Computed values

Compound & Symmetry & Functional & Result \\
\hline
Cu$_{3}$(TeO$_{3}$)$_{2}$I$_{2}$ & C2/m & r2SCAN+rVV10 & electron mass within layers 1.2 m_e; electron density of states mass 1.5 m_e; effective density of conduction states at 300 K 4.8e+19 per cm³; distance to the next conduction band of its spin 0.08 eV; hole mass 2.7 m_e; hole mass within layers 2.0 m_e \\
CuAuSb & P4/nmm & r2SCAN & absorption of a small sphere in water (400 to 700 nm) 13 μm²/μm³; absorption of a small sphere in water (700 to 1350 nm) 4.3 μm²/μm³ \\
LiMo$_{6}$Cl$_{13}$ & P$\bar{1}$ & r2SCAN+U & nearest neighbours (Li–Cl) 2.39 Å; nearest neighbours (Mo–Cl) 2.43 Å \\
La$_{6}$Ag$_{5}$Sb & Immm & r2SCAN & states at the Fermi level per eV per atom of its element (La 5d) 1.39; states at the Fermi level per eV per atom of its element (La 4f) 0.11; states at the Fermi level per eV per atom of its element (Ag 4d) 0.081; states at the Fermi level per eV per atom of its element (Sb 5s) 0.019; states at the Fermi level per eV per atom of its element (Sb 5p) 0.20 \\